Calculated properties

| formula | method | remark | adatom–Mo bond length (shortest) at the lowest-barrier diffusion transition state [Å] | saddle-point height over the outermost atom of the clean surface, lowest-energy hopping path [Å] | Bader charge at the transition state of the lowest-barrier hop [e] | magnitude of the adatom's Hirshfeld spin moment at the transition state of the lowest-barrier hop [μB] |
|---|---|---|---|---|---|---|
| a single Ge adatom on Mo(211) | r²SCAN+rVV10 | the slab's magnetism may be an artefact | 2.58 | 1.33 | -0.43 | 0.01 |